DFT results

Crystal	Symmetry	System	Method	Energy relative to the rock-salt phase [meV atom⁻¹]
barium oxide BaO	P6$_3$/mmc	wurtzite input cell	PET-MAD-S 1.6 (machine-learned potential)	30.01
SrO	Pm-3m	-	DFT-r2SCAN	380.7